Q: What does rev-vdW-DF2 give for AlH3Cl* → AlH3* + Cl* on Cu(111) (remark: this method puts whole depositions too far uphill)?
A: The reaction energy relative to isolated adsorbed species, without coadsorbate interactions is 0.42 eV.

Task: estimate the RPBE//rev-vdW-DF2 result for CH3CHCHC* → CH2CHCHC* + H* on C49 TiSi2(021) (Si-terminated, a < c < b setting) (remark: not checked against measurements).
Answer: reaction energy relative to isolated adsorbed species, without coadsorbate interactions 0.24 eV